First-principles data

Crystal & Functional & Remark & Reaction enthalpy at 298 K [kJ/mol] \\
\hline
gas-phase reaction CH3CH(CH3)NHCCH → CH3CHCH3 + CHCNH & r²SCAN+rVV10//PBE0-D3(BJ) & not checked against measurements & 237.4 \\